Calculated properties

Compound	Space group	System	Functional	Remark	Result
BaCu intermetallic	Cmcm	-	WC	-	density of states within about 0.2 eV of the Fermi energy 0.680 states/eV per atom; Fermi velocity averaged over the Fermi surface 4.182 10⁵ m/s
Y2CdCu	P4/mmm	-	GGA-PBEsol	-	density of states within about 0.2 eV of the Fermi energy 0.907 states/eV per atom; Fermi velocity averaged over the Fermi surface 2.736 10⁵ m/s; Voigt–Reuss–Hill shear modulus 31.47 GPa; Hill Young's modulus E$_H$ 82.05 GPa; elastic stiffness c11 115.5 GPa; elastic stiffness c12 36.18 GPa
S$_3$Se$_2$TeTi$_3$	R3	-	SOGGA11	-	density of states within about 0.2 eV of the Fermi energy 0.323 states/eV per atom
europium molybdenum cobalt phosphide EuMoCoP$_2$	I$\bar{4}$m2	using the EuFeCoP$_2$ cell parameters	r²SCAN	-	density of states within about 0.2 eV of the Fermi energy 0.730 states/eV per atom; spin polarisation in the vicinity of the Fermi level 17.04 %; largest local magnetic moment (spin contribution) 6.804 μB
chromium oxide CrO	P4$_2$/mmc	-	PBEsol+SOC	not the ground state	density of states within about 0.2 eV of the Fermi energy 0.615 states/eV per atom; largest local magnetic moment (spin contribution) 2.868 μB; maximum magnitude of the site-projected orbital moment 0.024 μB
Y4Sn2N	I4/mmm	-	r2SCAN-L	-	density of states within about 0.2 eV of the Fermi energy 0.849 states/eV per atom
HfNbPd$_4$ intermetallic	Pmmm	-	GGA-PBEsol	-	density of states within about 0.2 eV of the Fermi energy 0.461 states/eV per atom; Voigt–Reuss–Hill shear modulus 60.43 GPa; Hill Young's modulus E$_H$ 164.6 GPa; intraband plasma frequency ω$_p$ (isotropic average) 4.030 eV; product of resistivity and electron mean free path, averaged over directions 17.19 10⁻¹⁶ Ω m²; Voigt-Reuss-Hill Poisson ratio ν$_{VRH}$ 0.362
RuTi3CN	Amm2	-	HSE	-	density of states within about 0.2 eV of the Fermi energy 0.485 states/eV per atom